Calculated properties

HSE06 on r2SCAN geometries run on reduced-density amorphous InGaZnO4 (ρ = 5.24 g cm⁻³), Zn atom (bonded to 3 O; 3.35 Å from the defect) at an O vacancy holding one H (charge -1; as H on metal; the missing O was bonded to 1 In, 1 Ga and 1 Zn; nearest metals Zn at 1.5 Å, Ga at 1.9 Å, In at 2.2 Å, Zn at 2.7 Å and In at 3.1 Å) (remark: such values missed their lab check; a learned potential made the glass; metals trap two of the electrons, and in HSE06 such forms are almost never as stable as charge +1) finished: ⁶⁷Zn quadrupole coupling C_Q (eQV_zz/h) = 47.1 MHz